Calculated properties

Compound	Space group	Functional	Bulk modulus K [GPa]
K2Ti2O5	C2/m, no. 12	r²SCAN	69